{"formula": "ordered chalcopyrite zinc tin phosphide(001) surface", "case": "outermost layer half a layer of P, subsurface ZnSn", "xc": "DFT (r2SCAN)", "depth of empty surface states below the conduction band minimum [eV]": 0.45, "tensile surface stress τ averaged over in-plane directions [N/m]": 1.0}
{"formula": "ScGa0.267Ge0.733", "sg": "Cmcm", "case": "disordered solid solution", "xc": "DFT (r2SCAN)", "energy of mixing [meV/atom]": -18.0, "regular-solution interaction parameter [eV per shared site]": -0.185, "net spin magnetic moment per atom [μB per atom]": 0.00, "theoretical density [g/cm³]": 5.03, "relative excess volume V^E/V_Vegard [%]": -0.1}